Computed values

## otherwise clean GaAs(001)-c(4×4)α, reaction C2H5* → H* + C2H4(g) (β-hydride elimination; the group's β H atom goes to a surface Ga atom that is two bonds from its site) at the two atoms of one dimer (Ga-C2H5 and bare As), the dimer is the middle one of its block, 1.28 nm² cell
RPBE//r2SCAN+rVV10 results
remark: not checked against measurements
reaction energy to the separated products: 1.31 eV
energy of reaction to the adsorbed products (desorption not included): 1.27 eV
product desorption energy: 0.04 eV

## reaction Al(CH3CH(CH2)CH3)(CH3CH(CH3)O)* → Al(CH3CH(CH3)O)* + CH3CH(CH2)CH3* on Al-terminated Al3Ti(110)
RPBE//rev-vdW-DF2 results
remark: this method puts whole depositions too far uphill
reaction energy at infinite separation of the adsorbed species: 0.68 eV

## clean TiN(100), reaction Mo(NtBu)2(NMe2)2 → Mo(NtBu)2(NMe2)* + NMe2* (Mo(NtBu)2(NMe2)2 = bis(tert-butylimido)bis(dimethylamido)molybdenum) at a full inhibitor layer of pyridine (bound by pyridine → C5H4N* + ½ H2; 4.5 per nm²), less one molecule per cell,, 1.78 nm² cell
optB88-vdW//r2SCAN+rVV10 results
remark: not checked against measurements; a product has no bond to the surface, and might desorb
reaction energy to the adsorbed products, relative to the separated reactants: 0.23 eV

## reaction Ti(N(CH3)2)2Cl2* + H* → Ti(N(CH3)2)Cl2* + HN(CH3)2* on Al-terminated γ-TiAl(110)
r2SCAN+rVV10//rev-vdW-DF2 results
remark: this method puts whole depositions too far uphill; the slab's lower magnetic state isn't used
reaction energy at infinite separation of the adsorbed species: 0.42 eV

## *TiI4 + *SiI3 → *TiI3 + *SiI4 on Si-terminated C54-type TiSi2(111)
rev-vdW-DF2 results
remark: this method puts whole depositions too far uphill
reaction energy at infinite separation of the adsorbed species: 0.63 eV

## dissociation of adsorbed Co(CO)4 into adsorbed Co(CO)3 and CO on the Si-terminated CoSi2(111) surface precovered with 16.1 silicon atoms per nm², 1.12 nm² cell
RPBE//rev-vdW-DF2 results
remark: this method puts whole depositions too far uphill
reaction energy at infinite separation of the adsorbed species: 0.72 eV

## surface step Al(CH3)2Cl* + RuF5* → Al(CH3)2ClF* + RuF4* on the aluminum-terminated (100) face of RuAl
RPBE//rev-vdW-DF2 results
remark: this method puts whole depositions too far uphill
reaction energy at infinite separation of the adsorbed species: -2.20 eV

## the reaction cyclo[CCCH2CHCHCHCHCH]* → cyclo[CCCH2CCHCHCHCH]* + H* on Al/Ir-terminated IrAl(110)
RPBE//rev-vdW-DF2 results
remark: not checked against measurements
reaction energy at infinite separation of the adsorbed species: 0.74 eV

## SiI(CH3)2(a) → Si(CH3)2(a) + I(a) on the Cu(111) facet
r2SCAN+rVV10//rev-vdW-DF2 results
remark: not checked against measurements; an adsorbate has partly split
reaction energy at infinite separation of the adsorbed species: -0.15 eV

## the reaction MoCl* → Mo* + Cl* on Si-terminated Mo5Si3(110)
rev-vdW-DF2 results
remark: this method puts whole depositions too far uphill
reaction energy at infinite separation of the adsorbed species: 0.59 eV

## reaction cyclo[CH(SiCl3)CHCHCHCH]* → cyclo[CH(SiCl2)CHCHCHCH]* + Cl* on Si-terminated TiSi(210) (axes b < c < a)
RPBE//rev-vdW-DF2 results
remark: not checked against measurements
reaction energy at infinite separation of the adsorbed species: -1.13 eV

## dissociation of adsorbed SiClF2 into SiClF* and F* on Si-terminated NbSi2(10-12)
RPBE//rev-vdW-DF2 results
remark: not checked against measurements
reaction energy at infinite separation of the adsorbed species: 0.15 eV

## reaction MoHCp2* → MoCp2* + H* on Mo/Si-terminated tetragonal MoSi2(110)
RPBE//rev-vdW-DF2 results
remark: this method puts whole depositions too far uphill
reaction energy at infinite separation of the adsorbed species: -0.04 eV

## the reaction Mo((CH3)3CNH)((CH3)3CN)(NH)* + H* → Mo((CH3)3CN)(NH)* + (CH3)3CNH2* on Mo/N-terminated β-Mo2N(001)
RPBE//rev-vdW-DF2 results
remark: this method puts whole depositions too far uphill; the program warned about an electronic state
reaction energy at infinite separation of the adsorbed species: -0.01 eV

## AlH(CH3)2* dissociation to AlH(CH3)* and CH3* on the Al-terminated θ-CuAl2(001) surface at an acac precoverage of 2.2 nm⁻², 1.83 nm² cell, acac: acetylacetonate
optB88-vdW//rev-vdW-DF2 results
remark: this method puts whole depositions too far uphill; the surface itself rearranges; the layer rearranges into a lower form than its reference; the layer rearranges into a higher form than its reference, and a lower one may exist; the layer has a lower arrangement that the search missed
reaction energy at infinite separation of the adsorbed species: -0.52 eV

## C2H2* dissociation to 2 CH* on Rh(111) pre-covered with 4.0 N atoms/nm², 1.01 nm² cell
optB88-vdW//rev-vdW-DF2 results
remark: not checked against measurements
reaction energy at infinite separation of the adsorbed species: -0.08 eV

## SiFI3* dissociation to SiI3* + F* on the CoSi(100) surface exposing both Co and Si
optB88-vdW//rev-vdW-DF2 results
remark: not checked against measurements
reaction energy at infinite separation of the adsorbed species: 0.20 eV

## the reaction CH3C(O)CC(CH3)O* + O* → CH3C(O)CC(CH2)O* + OH* on Mo(110)
rev-vdW-DF2 results
remark: not checked against measurements
reaction energy at infinite separation of the adsorbed species: 0.92 eV

## RuH(PF2)2(PF3)(a) → RuH(PF2)2(a) + PF3(a) on the ruthenium (0001) surface
r2SCAN+rVV10//rev-vdW-DF2 results
remark: this method puts whole depositions too far uphill
reaction energy at infinite separation of the adsorbed species: 0.02 eV

## otherwise clean Si(001)-2×1, strained by +3.0% in its plane, reaction Cl* + H* → HCl(g) (recombinative desorption) at neighbouring atoms of two dimers in one row (Si-Cl and Si-H), 2.51 nm² cell
HSE06-D3(BJ)//r2SCAN+rVV10 results
remark: not checked against measurements; a bare dimer is flat rather than buckled in some state; on this stretched face a flat dimer may be lower
reaction energy to the separated products: 2.81 eV
energy of reaction to the adsorbed products (desorption not included): 2.39 eV
product desorption energy: 0.42 eV

## SiOCH, modeled as methylated amorphous SiO2 with 2.8 Si-CH3 and 1.4 OH per nm², reaction O-H* + Mo(NMe2)4 → O-Mo(NMe2)3* + HNMe2 (Mo(NMe2)4 = tetrakis(dimethylamido)molybdenum), 1.45 nm² cell
rev-vdW-DF2//r2SCAN+rVV10 results
remark: not checked against measurements; its electronic state is in doubt; one patch of a glass that a learned potential made; the slab may have a lower form
reaction energy to the adsorbed products, relative to the separated reactants: -1.10 eV
by-product desorption energy: 0.42 eV

## Ge(001)-(2×1):Cl surface, apart from the reacting sites, reaction GeH4(g) → GeH3* + H* (dissociative adsorption) at the two atoms of one dimer (bare Ge and bare Ge), 2.56 nm² cell
HSE06-D3(BJ)//r2SCAN+rVV10 results
remark: not checked against measurements; other bonds change too; the product isn't quite the equation's
energy of reaction, from isolated reactants to product: -0.24 eV

## amorphous Si3N4 with 4.3×10¹⁴ cm⁻² NH2 and 4.3×10¹⁴ cm⁻² NH, reaction N-H* + SiHCl3 → N-SiHCl2* + HCl, 1.16 nm² cell
rev-vdW-DF2//r2SCAN+rVV10 results
remark: not checked against measurements; its edge-sharing tetrahedra may be unusually reactive; one patch of a glass that a learned potential made; the adsorbed by-product has given its proton to another atom; the slab has a lower form
reaction energy to the adsorbed products, relative to the separated reactants: -0.86 eV
by-product desorption energy: 0.78 eV

## 2×1-reconstructed Si0.5Ge0.5(100) surface, one H per dimer atom, etch step (*Ge)(*Si)SiH2 + H(g) → (*Si)SiH3 + *Ge• (H• breaking the Si-Ge back bond, from the Si side; once the site has reacted with 1 H2), at a site where one Si atom starts bonded to H at 1.49, H at 1.49, Si at 2.35, Ge at 2.39 Å, 1.22 nm² cell
HSE06-D3(BJ)//r2SCAN+rVV10 results
remark: not checked against measurements; one random arrangement of the alloy
reaction energy referenced to the separated reactants: -1.10 eV

## native copper oxide modeled as Cu2O(100) with 5.6 bridging OH nm⁻², reaction MoCp2H2 → MoH(C5H5)2* + H* (MoCp2H2 = bis(cyclopentadienyl)dihydridomolybdenum), 1.43 nm² cell
HSE06-D3(BJ)//r2SCAN+rVV10 results
remark: not checked against measurements
reaction energy with the products still adsorbed and the surface annealed, referenced to the separated reactants: -0.79 eV

## amorphous TiO2 with 4.1 OH per nm², reaction O-H* + SiMe3(NMe2) → O-SiMe3* + HNMe2 (SiMe3(NMe2) = (dimethylamino)trimethylsilane), 1.46 nm² cell
rev-vdW-DF2//r2SCAN+rVV10 results
remark: not checked against measurements; one patch of a glass that a learned potential made
reaction energy to the adsorbed products, relative to the separated reactants: -1.46 eV
reaction energy between isolated reactants and isolated products: -1.14 eV
by-product desorption energy: 0.32 eV

## amorphous-phase Y2Si2O7, reaction Y-O + H2O → Y-OH + H-O of one molecule with one Y-O bond, at one 2.37 Å bond picked as typical, with the attacked Y bonded to 7 O, and the leaving O to 1 Si and 2 Y at angles of 87° and 129° to the bond
r2SCAN on r2SCAN+rVV10 geometries results
remark: the same calculation in r2SCAN+rVV10 missed its lab check on reaction energies; a learned potential made the glass; other bonds change too; the search is unsure in glasses with a metal; the attacked bond doesn't fully break
ΔE_rxn (vs. free molecule + empty glass, negative = favourable): 0.17 eV

## wurtzite-phase ZnO(0001) ALD starting surface with 5.6 bridging hydroxyls (OH) per nm², reaction O-H* + SiH2Cl2 → O-SiH2Cl* + HCl (first ligand exchange), 1.08 nm² cell
ωB97M-V//r2SCAN+rVV10 results
remark: not checked against measurements; the polar slab has an unscreened field
E(separated products, best site found) − E(separated reactants): -0.83 eV

## reaction Ir(acac)3* → Ir(CH3C(O)CC(CH3)O)(acac)2* + H* on Ir(111) precovered with 23.6 B per nm², 1.61 nm² cell, acac: acetylacetonate
RPBE//rev-vdW-DF2 results
remark: this method puts whole depositions too far uphill; the surface itself rearranges; the layer rearranges into a higher form than its reference, and a lower one may exist; the search may have missed a lower arrangement of the layer
reaction energy at infinite separation of the adsorbed species: -1.34 eV

## amorphous WO3 with 4.1 OH per nm² (a model of tungsten's native oxide), reaction [C4H9S]* + MoCl5 → Cl* + [C4H9S]MoCl4 at a full inhibitor layer of butanethiol (bound by BuSH + OH* → C4H9S* + H2O; 4.1 per nm²), less one molecule per cell,, 1.46 nm² cell
rev-vdW-DF2//r2SCAN+rVV10 results
remark: not checked against measurements; one patch of a glass that a learned potential made
reaction energy between isolated reactants and isolated products: -0.24 eV

## NCH2CHN* dissociation to NCHCHN* + H* on the NiAl(110) surface exposing both Al and Ni
r2SCAN+rVV10//rev-vdW-DF2 results
remark: not checked against measurements
reaction energy at infinite separation of the adsorbed species: -0.12 eV

## H abstraction from adsorbed cyclo[CH2CH2CH2CH2CH2] giving adsorbed cyclo[CH2CH2CH2CH2CH] and adsorbed H on Ni-terminated δ-Ni2Si(100) (b < a < c setting)
RPBE//rev-vdW-DF2 results
remark: not checked against measurements
reaction energy at infinite separation of the adsorbed species: 0.59 eV